When V$_{5}$ReSi$_{2}$ (vanadium rhenium silicide) (space group P-4m2) (species: CH4 O2) is calculated with r²SCAN, the energy release (−ΔE) on reactive uptake of CH$_{4}$ is 0.53 eV per molecule, the CH$_{4}$ uptake by weight in the first reaction step is 1.5 %, the energy release (−ΔE) on reactive uptake of O$_{2}$ is 8.22 eV per molecule and the O$_{2}$ uptake by weight in the first reaction step is 16.7 %.